Computed values

ZrO2:Sc (6.25 cat%) in the monoclinic P21/c phase with compensating V_O on 1.56% of sites, clamped to the polar phase's (001) plane at +2% biaxial strain, in its own lowest orientation, one quasi-random Zr30Sc2O63 cell / r2SCAN+rVV10 / volume per cation site: 35.19 Å³ / mean in-plane stress (positive if tensile): 0.1 GPa
wurtzite Al0.75Sc0.25N with 8.33% Y on the cation sublattice, stress-free, one quasi-random Al32Sc12Y4N48 cell, single domain / PBEsol (remark: the same calculation in r2SCAN+rVV10 missed its lab check) / piezoelectric constant d33: 23.9 pm/V / piezoelectric constant d31: -9.0 pm/V / piezoelectric constant d15: -3.4 pm/V / piezoelectric constant d33,f of a clamped film (along c): 12.61 pm/V
gas-phase reaction Cu(Me-amd) → CuH + CH3NC(CH3)NCH2, Me-amd: N,N'-dimethylacetamidinate / r2SCAN+rVV10//PBE0-D3(BJ) (remark: not checked against measurements) / reaction enthalpy at 298 K: 164.5 kJ/mol
Sb_4 on β-Mo2N-structured tetragonal W2N(001), bare surface, unreacted with the surface / RPBE (remark: the same calculation in r2SCAN+rVV10 missed its lab check; the surface is metastable, as it has a lower form) / energy of the heaped or upright form less the flat-lying form: 2.51 eV
amorphous indium gallium zinc oxide with an atomic ratio of In:Ga:Zn = 5:1:3, In atom (neighbours O at 2.11, 2.14, 2.15, 2.21 and 2.48 Å; nearest metal Zn at 3.04 Å; 2.09 Å from the defect) at an O vacancy (charge +1; the missing O was bonded to 3 In and 1 Zn; nearest metals Zn at 1.8 Å, In at 2.1 Å, In at 2.2 Å, In at 2.8 Å and Zn at 3.0 Å) / HSE06 on r2SCAN geometries (remark: a learned potential made the glass; it may ionize in a larger cell; this form is never the stable one in HSE06) / net s spin on the atom (in its PAW sphere): 0.061 electrons / net p spin on the atom (in its PAW sphere): 0.031 electrons / net d spin on the atom (in its PAW sphere): 0.009 electrons
amorphous In-Ga-Zn oxide (In:Ga:Zn = 1:2:1), Ga atom (with a share of the trapped electrons; neighbours O at 2.02, 2.06 and 2.12 Å; nearest metal Ga at 2.85 Å; 3.99 Å from the defect) at interstitial H (charge -1; as a hydroxyl; nearest metals Zn at 2.4 Å, Ga at 2.5 Å, Zn at 2.6 Å, Ga at 2.7 Å and Zn at 2.7 Å) / r2SCAN (remark: not checked against measurements; a learned potential made the glass; it may ionize in a larger cell; metals trap two of the electrons, and in HSE06 such forms are almost never as stable as charge +1; without the cell's charged background, about 0.2 eV higher per unit of positive charge; with the core hole its sign may differ) / initial-state Ga 1s binding-energy shift (relative to its element's mean in the defect-free film): -0.32 eV / initial-state Ga 1s binding-energy shift (relative to the same atom without the defect): -0.75 eV
InGaZnO4 (amorphous, low density, 5.24 g/cm³), O atom (bonded to 2 In and 1 Zn; 3.31 Å from the defect) at an O vacancy (charge 0; the missing O was bonded to 1 Ga and 2 Zn; nearest metals Ga at 1.4 Å, Zn at 1.6 Å, Zn at 2.4 Å, Zn at 3.2 Å and In at 3.5 Å) / r2SCAN (remark: such values missed their lab check; a learned potential made the glass) / quadrupole coupling C_Q of ¹⁷O: 5.58 MHz / field-gradient asymmetry η: 0.56
tungsten vacancy on the (310) face of body-centered cubic tungsten, ideal cut / RPBE + transition-state theory with r2SCAN vibrations (remark: the same calculation in r2SCAN missed its lab check on pure metals' adatoms) / log10 of the defect's own diffusion coefficient in cm²/s at 300 °C (along [001]): -19.0 / log10 of the surface mass-transport diffusivity δD in cm³/s at 100 °C (along [001]): -39.4 / log10 of the surface mass-transport diffusivity δD in cm³/s at 300 °C (along [001]): -29.2 / log10 of the surface mass-transport diffusivity δD in cm³/s at 400 °C (along [001]): -26.3